TlAlTe2 (space group I4/mcm, #140) was studied in DFT (r2SCAN), where its E_compound − E_competing phases equals -84 meV per atom.

PbMg2Se3 (space group P-3m1, #164) was studied in r2SCAN+rVV10, where its E_compound − E_competing phases equals 39 meV per atom.

Sr2Cr(BO3)2 (space group C2/m, #12) was studied in r2SCAN+rVV10, where its E_compound − E_competing phases equals 49 meV per atom.

Within r2SCAN+rVV10, lithium tetrahydroxyborate (space group P2, #3) is found to have an E_compound − E_competing phases of 30 meV per atom.

VMo4B15 (space group P-6m2, #187) was studied in DFT (PBE), where its E_compound − E_competing phases equals 33 meV per atom, its cohesive energy equals 6.56 eV/atom and its density of states at the Fermi energy equals 0.20 per eV per atom.

Rb2NaAu3As2 (space group R-3m, #166) was studied in r2SCAN+rVV10, where its E_compound − E_competing phases equals 7 meV per atom.

Pd2AgGa (space group P4/mmm, #123) was studied in DFT (r2SCAN), where its E_compound − E_competing phases equals 30 meV per atom and its density of states at the Fermi energy equals 0.28 per eV per atom.

half-Heusler LiMgBi (space group F-43m, #216) was studied in DFT (r2SCAN), where its E_compound − E_competing phases equals -80 meV per atom.

Ba3SrTi2Re2O12 (space group I-42d, #122) was studied in DFT (r2SCAN), where its E_compound − E_competing phases equals 9 meV per atom.

Within r2SCAN+U, monoclinic double perovskite La2MnFeO6 is found to have an E_compound − E_competing phases of 21 meV per atom.

Within DFT (r2SCAN), LiCaSbO4 (space group P2/m, #10) is found to have an E_compound − E_competing phases of 96 meV per atom.

Within r2SCAN+D4, La(OH)3·H2O (space group Pmn21, #31) is found to have an E_compound − E_competing phases of 5 meV per atom.

Within r2SCAN+U+rVV10, Mn3W2Br12 (space group C2/m, #12) is found to have an E_compound − E_competing phases of 26 meV per atom.

LiMg3GaO5 (space group C2/m, #12) was studied in hybrid DFT (HSE06), where its E_compound − E_competing phases equals 24 meV per atom.

CuFeO(AsO4) (space group C2/c, #15) was studied in r2SCAN+rVV10, where its E_compound − E_competing phases equals 38 meV per atom.

Within DFT (r2SCAN), SrTi2O5 (space group Pmmn, #59) is found to have an E_compound − E_competing phases of 16 meV per atom.